DFT results

[PBEsol] SrAl2Te4 (I422, tetragonal): mean electronic relative permittivity = 8.026, long-wavelength refractive index (mean over directions) = 2.833
[r2SCAN] Sr2NF (Fd-3m): mean electronic relative permittivity = 4.291, long-wavelength refractive index (mean over directions) = 2.071, birefringence (extraordinary less ordinary index) = 0.000